Calculated properties

TaCrP [P31m], neutral O interstitial, 27-atom cell / DFT-r2SCAN / maximum host-atom displacement Δr_max 0.486 Å
Sc5Se4S [Immm], (010) surface, 8.0 Å film / PET-MAD-S 1.6 (machine-learned potential) / E_surf 0.45 J/m2